| compound | system | theory | remark | shortest O–Hf bond [angstrom] | longest O–Hf bond [angstrom] | surface–adsorbate O–N bond length [angstrom] |
|---|---|---|---|---|---|---|
| amorphous HfO2 with a surface OH density of 6.7 nm⁻² | surface O atom (bonded to 2 Hf, and to N of the adsorbate; 2.2 Å below the adsorbate-free surface's top heavy atom) beside intact adsorbed NH, adsorbed at an areal density of 0.84/nm² | r²SCAN+rVV10 | one small patch, and a learned potential made the glass; a bond of the surface opens | 2.17 | 2.22 | 1.45 |